Calculated properties

With rev-vdW-DF2, we obtain for the reaction CH3C(O)CHCHCHC* + O* → CH2C(O)CHCHCHC* + OH* on the Rh(211) surface (remark: this method missed its lab check; the barrier may be too low, as DFT didn't follow the whole path) an E_act vs. separately adsorbed reactants of 1.28 eV.
Calculations on the reaction MoCp(CO)2(NO)* + H* → Mo(CO)2(NO)* + CpH* on Mo(110) with RPBE//rev-vdW-DF2 (remark: only an estimate, as no saddle converged) yield an E_act vs. separately adsorbed reactants of 4.09 eV.